{"compound": "SiH₂Cl₂(ads) → SiH₂Cl(ads) + Cl(ads) over O-precovered (12.3 per nm²) Ru/Si-terminated RuSi(110) of the CsCl type", "system": "0.97 nm² cell", "method": "rev-vdW-DF2", "remark": "this method missed its lab check on clean surfaces' barriers; the layer has a lower arrangement that the search missed; the surface itself rearranges; the layer rearranges into a higher form than its reference, and a lower one may exist; the search may have missed a lower arrangement of the layer; may include a further rebuilding of the surface; only an estimate, as no saddle converged; it binds differently on the clean surface", "TS energy shift, covered minus clean surface, gas-referenced [eV]": 2.41}
{"compound": "bare monoclinic HfO2(-111)", "system": "C atom (in C3H9Si; bonded to 3 H and Si; one of 3 alike) of reacted SiMe3F (split into C3H9Si (on O) and F (on Hf)), coverage 0.76 per nm²", "method": "r²SCAN+rVV10", "remark": "other products may be lower", "C–H bond length [Å]": 1.09, "C–Si bond length [Å]": 1.87, "vertical position with respect to the top non-H surface atom prior to adsorption [Å]": 1.9}
{"compound": "rhombohedral BaTiO₃", "system": "silicon substitutional on barium (Si_Ba)", "method": "HSE06 hybrid DFT", "shortest Si–O separation, defect charge +2 [Å]": 1.64, "off-centre displacement of the Si atom at charge +2 [Å]": 1.35, "shortest Si–O separation, defect charge 0 [Å]": 1.80, "off-centre displacement of the Si atom at charge 0 [Å]": 1.03, "shortest Si–O separation, defect charge -1 [Å]": 1.79, "off-centre displacement of the Si atom at charge -1 [Å]": 1.04}
{"compound": "BAs", "space_group": "F4̄3m", "system": "in shear on (001) along [110], other stresses relaxed", "method": "r2SCAN meta-GGA", "length of the most stretched B–As bond at 27.6% shear strain [Å]": 2.426, "length of the most stretched B–As bond at 28% shear strain [Å]": 2.443}
{"compound": "zinc oxide ZnO", "system": "sulfur–sodium complex (S_O–Na_Zn), charge 0, spin 1/2, about C3v symmetry, nucleus: O with 4 Zn at 1.96 to 1.98 Å, 3.21 Å from the atom with the most spin, mean of 3 alike", "method": "HSE06 hybrid DFT", "remark": "this charge is never the stable one; the sign means little, as η is near 1", "C_Q(¹⁷O) [MHz]": -0.53, "η_EFG": 0.98}
{"compound": "Si-O bond-breaking step in wet etching of SiO₂ (modeled by the Si(OH)F₂-OSiH₃ cluster) by liquid water", "system": "2 further explicit waters, in pure water, associative path", "method": "ωB97M-V/SMD//B3LYP-D4", "remark": "this method missed its lab check", "electronic part (gas phase) of the Gibbs activation barrier at 25 °C [kJ/mol]": -16.2, "contribution of implicit solvation to the free energy of activation at 25 °C [kJ/mol]": 12.0, "ZPE contribution to ΔG‡ at 25 °C [kJ/mol]": 11.3, "thermal enthalpy contribution to ΔG‡ at 25 °C [kJ/mol]": -2.8, "−TΔ‡S (25 °C) [kJ/mol]": 48.5}
{"compound": "single interstitial Pt atom in a-TiB₂", "system": "relaxed from the largest voids, mean over sites", "method": "r2SCAN meta-GGA", "remark": "this method missed its lab check; a learned potential made the glass; the glass settled further at some sites; single hops understate the barrier to diffusion", "minimum migration energy for one hop [eV]": 2.04}
{"compound": "gallium nitride GaN", "system": "hydrogen–cadmium complex (Hᵢ–Cd_Ga), in its lowest form at each charge", "method": "r2SCAN meta-GGA", "remark": "not checked against measurements", "relaxation volume in charge state 0 [Å^3]": 11.2, "biaxial strain coefficient of the formation energy, (001) plane, tensile strain positive, charge state q = 0 [meV/%]": -197, "strain sensitivity of the defect formation energy under [100] uniaxial tensile stress, signed minimum over orientations (q = 0) [meV/%]": -92, "rate of change of the formation energy with uniaxial-stress tensile strain along [100], q = 0, highest value over orientations [meV/%]": -54}
{"compound": "lead zirconium titanium oxide Pb₂ZrTiO₆", "space_group": "R3m", "system": "rhenium substitutional on titanium (Re_Ti)", "method": "HSE06 hybrid DFT", "remark": "this charge state isn't settled", "shortest Re–O separation, defect charge +3 [Å]": 1.81, "off-centre displacement of the Re atom at charge +3 [Å]": 0.12, "shortest Re–O separation, defect charge +2 [Å]": 1.78, "off-centre displacement of the Re atom at charge +2 [Å]": 0.11, "shortest Re–O separation, defect charge +1 [Å]": 1.88, "off-centre displacement of the Re atom at charge +1 [Å]": 0.10}
{"compound": "bare Co(0001)", "system": "band of the bend of CH bonded to two C (mixed with the bend of CH bonded to two C and two Co; the highest in wavenumber of 3 such; one mode per cell) at the reacting site after the step aniline → NHPh* + H* (aniline dissociates at a bond to H), 0.8 nm² cell", "method": "DFT (PBEsol)", "remark": "not checked against measurements; the product may have lower forms", "infrared band strength per cell for out-of-plane polarisation [km/mol]": 0.4}
{"compound": "monoclinic ZrO₂", "space_group": "P2₁/c", "system": "vacancy–strontium complex (V_O–Sr_Zr), charge -1, spin 1/2, on the O site with 3 Zr at a mean 2.09 Å, about C1 symmetry, nucleus: O with 3 Zr at 2.07 to 2.15 Å, 2.15 Å from the atom with the most spin", "method": "HSE06 hybrid DFT", "remark": "the sign means little, as η is near 1", "C_Q(¹⁷O) [MHz]": 0.81, "η_EFG": 0.99}
{"compound": "sapphire (Al₂O₃)", "system": "rhodium substitutional on aluminum (Rh_Al), charge -3, spin 1/2, about C1 symmetry", "method": "HSE06 hybrid DFT", "remark": "this charge is never the stable one", "total spin population on the Al atoms [electrons]": -0.01, "total spin population on the O atoms [electrons]": 0.16, "total spin population on the Rh atoms [electrons]": 0.85}
{"compound": "Si", "system": "carbon–gold complex (Cᵢ–Au_Si), net spin 1 μB at charge 0 and 0 μB at charge -1", "method": "DD-r²SCAN", "remark": "the spin is unsure; the same atoms are lower as another defect; may be a broken-symmetry spin state; other motions may carry the capture; such barriers missed their lab check, and real ones can be far lower", "Marcus barrier for valence-band hole capture by the -1 charge state [eV]": 0.66}
{"compound": "a-InGaZnO (In:Ga:Zn = 2:1:2)", "system": "hydroxyl's H at interstitial H (charge -1; with two electrons trapped on metals)", "method": "LAK on r²SCAN geometries", "remark": "such values missed their lab check, which had only other elements; a learned potential made the glass; most sites may ionize in a larger cell; some sites aren't minima in HSE06; most sites include a lasting rearrangement of the glass; most sites are probably less stable than at charge +1", "unsigned quadrupolar coupling C_Q of the ²H nucleus, average of the 7 sites where its oxygen atom has bonds to 2 In and 1 Zn [MHz]": 0.224, "unsigned quadrupolar coupling C_Q of the ²H nucleus, average of the 6 sites where its oxygen atom has bonds to 1 In and 2 Zn [MHz]": 0.258}
{"compound": "wurtzite AlN", "space_group": "P63mc", "system": "Hf on Al's site next to S on N's site, charge 0, spin 1, about C3v symmetry, nucleus: Al with 3 N at 1.85 to 1.87 Å and 1 S at 2.19 Å, 3.76 Å from the atom with the most spin, mean of 3 alike", "method": "r²SCAN on HSE06 geometries", "²⁷Al C_Q [MHz]": 8.59, "integrated spin magnetization in the atom's Voronoi volume [electrons]": 0.034}
{"compound": "amorphous Ga-Zn-O with Ga:Zn = 1:2", "system": "Ga atom (bonded to 4 O; to 5 O without the defect; 1.90 Å from the defect) at an O vacancy (charge 0; the missing O was bonded to 2 Ga and 2 Zn; nearest metals Ga at 1.5 Å, Zn at 1.5 Å, Ga at 1.9 Å, Zn at 2.9 Å and Ga at 3.5 Å)", "method": "HSE06 on r²SCAN geometries", "remark": "such values missed their lab check; a learned potential made the glass", "quadrupole interaction constant C_Q of the ⁷¹Ga nucleus [MHz]": -14.8}